elemental iron (Fm3̄m) by DFT-PBEsol (remark: doubtful) -> DOS(E_F) 1.648 states/eV per atom, Fermi velocity averaged over the Fermi surface 3.756 10⁵ m/s
MnW (Cmmm) by DFT-PBE -> DOS(E_F) 0.821 states/eV per atom, Fermi velocity averaged over the Fermi surface 4.563 10⁵ m/s, spin polarization around the Fermi energy 38.67 %, largest atomic spin magnetic moment 1.571 μ_B
germanium antimonide (P4/mmm) by PW91 -> DOS(E_F) 0.525 states/eV per atom, Fermi velocity averaged over the Fermi surface 11.96 10⁵ m/s
TlIr₂Ge₂ (P3̄m1) by TPSS -> DOS(E_F) 0.239 states/eV per atom
Si₄Ge₃C (P4̄3m), +1.5% equibiaxial strain in (001) by GFN1-xTB (tight binding) -> DOS(E_F) 0.107 states/eV per atom, E(ε) − E(0) 3.759 meV atom⁻¹, average in-plane normal stress (+ tensile, − compressive) 2.026 GPa
Co₂PdPtSi₄ (Pm), -2% [010] uniaxial strain by DFT-PBEsol -> DOS(E_F) 0.296 states/eV per atom
indium monoantimonide (P4/nmm) by r2SCAN+rVV10 (remark: doubtful) -> DOS(E_F) 0.260 states/eV per atom, Fermi velocity averaged over the Fermi surface 6.867 10⁵ m/s
Sr2ZrNbO6 (P4/mmm) by DFT-r2SCAN -> DOS(E_F) 0.264 states/eV per atom